First-principles data

crystal; case; theory; remark; result
oxygen vacancy with incorporated nitrogen near the interface between amorphous SiO2 and the amorphous InGaZnO4 beneath it; 6.3 Å into the a-InGaZnO4 from interface 2; r2SCAN; "one site in one model; an unsure charge correction; a lower structure may be missing; includes a wider rearrangement of the stack; its depth differs with its charge; not checked against measurements"; "detachment energy of nitrogen as a free atom when the Fermi level lies at the valence band edge of amorphous InGaZnO4 5.02 eV; energy required to remove the N atom to a free atom, with the Fermi level at midgap of amorphous InGaZnO4 2.86 eV"
near-interface O vacancy with N incorporated in an amorphous Al2O3/bixbyite In2O3(001) stack; 1.2 Å into the a-Al2O3 from interface 1; HISS; "one site in one model; a lower structure may be missing; includes a wider rearrangement of the stack; not checked against measurements"; binding energy with respect to free atomic nitrogen for a mid-gap Fermi level in bixbyite-type In2O3 (positive means favourable) 2.41 eV